Simulation summary

formula & symmetry & system & functional & largest spin moment on one atom [μB] \\
\hline
orthorhombic Li2InNiF8 & Cmmm, no. 65 & - & HSE06 & 0.915 \\
tetragonal K2MoOCl5 & I4mm, no. 107 & under uniaxial strain of -1% in the [100] direction & HSE06 & 0.904 \\